Crystal; Symmetry; Case; Method; Remark; Result
CoNi4Si10; I4/m; (100) surface, 8.5 Å film; r2SCAN; -; N(E) within ~0.2 eV of E_F 0.311 states/eV per atom
FeCo3Pd3; Imm2; (010) surface, 7.1 Å film; HSE06; -; work function φ 4.32 eV
cubic double perovskite strontium aluminum tantalate; -; substitutional ruthenium impurity at the tantalum site (Ru_Ta), 1 of 4 replaced; PBEsol; doubtful; maximum local spin moment 1.584 μB
Ni7Sn8; No. 10; neutral nickel monovacancy (V_Ni) (site 1 of 5), Ni-rich limit, 30-atom supercell; PBEsol; -; E_form 0.44 eV
Ca2SCl2; No. 166; 2D form, layer count 3; MACE-MPA-0+D3(BJ) (machine-learned potential); -; cleaving energy 0.22 J/m²
CuAs2Se; No. 156; 2D form, layer count 2; LDA; -; N(E) within ~0.2 eV of E_F 0.453 states/eV per atom
BaIrPtGa2; No. 129; (100) face, thickness t = 10.9 Å; r2SCAN; -; "mean nearest-neighbour (NN) spacing 2.640 angstrom; slab thickness d between the centres of the outermost atoms 9.191 angstrom; shortest interatomic contact 2.428 angstrom"
Mg3Zn3S4Se2; No. 156; -; HSE12; -; "calculated largest gap near E_F 3.440 eV; calculated energy gap between occupied and unoccupied states 3.440 eV"